- Ti2Pt4Cu3 in C2/m, #12: r2SCAN meta-GGA 3d-projected local density of states at the Fermi level per eV per titanium atom 0.88, 5d-projected local density of states at the Fermi level per eV per platinum atom 0.26, 3d-projected local density of states at the Fermi level per eV per copper atom 0.12
- Sr5Rh2 in C2/c, #15: r2SCAN meta-GGA 4d-projected local density of states at the Fermi level per eV per strontium atom 0.43, 4d-projected local density of states at the Fermi level per eV per rhodium atom 0.25
- NiRhCu14 in Amm2, #38: r2SCAN meta-GGA 3d-projected local density of states at the Fermi level per eV per nickel atom 1.29, 4d-projected local density of states at the Fermi level per eV per rhodium atom 1.17, 3d-projected local density of states at the Fermi level per eV per copper atom 0.13
- Cu2GaAl2 in Pmmn, #59: r2SCAN meta-GGA 3d-projected local density of states at the Fermi level per eV per copper atom 0.052, 4s-projected local density of states at the Fermi level per eV per gallium atom 0.063, 4p-projected local density of states at the Fermi level per eV per gallium atom 0.18, 3p-projected local density of states at the Fermi level per eV per aluminum atom 0.16
- La2B3Cl in P-6m2, #187: r2SCAN meta-GGA 5d-projected local density of states at the Fermi level per eV per lanthanum atom 0.82, 4f-projected local density of states at the Fermi level per eV per lanthanum atom 0.15, 2p-projected local density of states at the Fermi level per eV per boron atom 0.095, 3p-projected local density of states at the Fermi level per eV per chlorine atom 0.022
- Ca2ZnSn2 in C2/m, #12: r2SCAN meta-GGA 3d-projected local density of states at the Fermi level per eV per calcium atom 0.21, 3d-projected local density of states at the Fermi level per eV per zinc atom 0.005, 5s-projected local density of states at the Fermi level per eV per tin atom 0.020, 5p-projected local density of states at the Fermi level per eV per tin atom 0.16
- Y8C3S in R-3m, #166: r2SCAN+rVV10 4d-projected local density of states at the Fermi level per eV per yttrium atom 0.67, 2p-projected local density of states at the Fermi level per eV per carbon atom 0.13, 3p-projected local density of states at the Fermi level per eV per sulfur atom 0.022
- Ti3Ni2 in Pmmm, #47: r2SCAN meta-GGA 3d-projected local density of states at the Fermi level per eV per titanium atom 1.05, 3d-projected local density of states at the Fermi level per eV per nickel atom 0.52